DFT results

compound, space group, method, result
Ba8Ga7, P2_13, DFT-r2SCAN, total magnetic moment per atom 0.0 μ_B/atom
Ca2Ni5Zn5, Pmmm, DFT-r2SCAN, "optical dielectric constant (real part, 633 nm) -8.8; imaginary permittivity ε″ at 633 nm 13"
RbTlGeOSeS, C2/m, r2SCAN+rVV10, principal component of the electric field gradient at the rubidium site 3.17 ×10²¹ V/m²; ηQ(Rb) 0.29; modulus of the rubidium nuclear quadrupole coupling e²Qq/h 10.2 MHz; highest-frequency Rb NQR line 5.18 MHz; principal component of the electric field gradient at the thallium site 11.8 ×10²¹ V/m²; ηQ(Tl) 0.88
rhombohedral NiSe, -, DFT-r2SCAN, compression modulus 74 GPa
RhPtZn4, C2/m, DFT-r2SCAN, Fermi-level density of states g(EF) in the presence of SOC 0.29 per eV per atom; binding energy per atom relative to free atoms (SOC included) 3.13 eV per atom
Pb3FeF9·H2O, P-1, r2SCAN+U shifted to the HSE06 gap, long-wavelength limit of the optical refractive index n∞ 1.75; ion-clamped dielectric constant 3.06; refractive index n (λ = 589 nm) 1.78; long-wavelength Δn 0.013; optical anisotropy Δn (589 nm) 0.015; Abbe number Vd 36
Cu2Zn, I41/amd, DFT-r2SCAN, "optical dielectric constant (real part, 633 nm) -16; imaginary permittivity ε″ at 633 nm 2.9"
Tb16B4Br23, C2/m, r2SCAN+rVV10, "plasma frequency 0.27 eV; rms electron group velocity at EF 0.92 ×10⁵ m/s; resistivity–mean free path product (ρλ) 668 ×10⁻¹⁶ Ω m²; ωp,min 0.23 eV; maximum plasma frequency 0.30 eV; electrical resistivity times electron mean free path (ρ·λ) for transport along the best axis 536 ×10⁻¹⁶ Ω m²"